First-principles data

With GGA-PBEsol, we obtain for ordered Mg0.25Zn0.75CN2 (space group C2, #5) an energy of mixing from ZnCN2 and MgCN2 in the I-42d structure of 1.208 meV/atom.